Compound; Symmetry; Case; Method; Result
SrRhGa; P4/nmm; -0.75% biaxial strain in the (001) plane; OFR2; "density of states within about 0.2 eV of the Fermi level 0.318 states/eV per atom; energy relative to the unstrained cell 1.741 meV/atom; mean in-plane stress, positive in tension -0.883 GPa"
Sc2 Si1 Te1; R3m; same cell size and shape as Sc2GeTe; HISS; density of states within about 0.2 eV of the Fermi level 0.094 states/eV per atom
Au4 La1; I4/mmm; -; WC; density of states within about 0.2 eV of the Fermi level 0.362 states/eV per atom
Si6 Ti2 W1; C222; same cell size and shape as WMo2Si6; HSE06; density of states within about 0.2 eV of the Fermi level 0.206 states/eV per atom
cubic TiAl3; -; -; LDA; "density of states within about 0.2 eV of the Fermi level 0.605 states/eV per atom; mean Fermi velocity 5.023 10⁵ m/s"
Al1 O1 V2; P63/mmc; -; HSE06; density of states within about 0.2 eV of the Fermi level 0.426 states/eV per atom
Cu1 Mo1 Ru2; I4/mmm; -; PBEsol; "density of states within about 0.2 eV of the Fermi level 1.055 states/eV per atom; mean Fermi velocity 3.654 10⁵ m/s; shear modulus (Hill average) 96.72 GPa; Young's modulus (Hill average) 260.2 GPa; elastic constant C11 372.1 GPa; elastic constant C12 203.4 GPa"
Cu2AgZn; P4mm; -; r2SCAN+SOC; "density of states within about 0.2 eV of the Fermi level 0.282 states/eV per atom; mean Fermi velocity 10.99 10⁵ m/s"
Hf1 Se3 Sn1 Te1; P3m1; -; vdW-DF3-opt1; density of states within about 0.2 eV of the Fermi level 0.130 states/eV per atom
Hf3TiC2N2; P4mm; -; PBEsol; "density of states within about 0.2 eV of the Fermi level 0.240 states/eV per atom; shear modulus (Hill average) 198.4 GPa; Young's modulus (Hill average) 475.5 GPa; elastic constant C11 515.1 GPa; elastic constant C12 163.6 GPa; elastic constant C13 105.6 GPa"
Hf1 Lu1 N1 Zr2; P4/mmm; -; LDA; density of states within about 0.2 eV of the Fermi level 0.953 states/eV per atom
Nb1 Sc1 W4; F-43m; same cell size and shape as ScZrW4; SCAN; density of states within about 0.2 eV of the Fermi level 0.382 states/eV per atom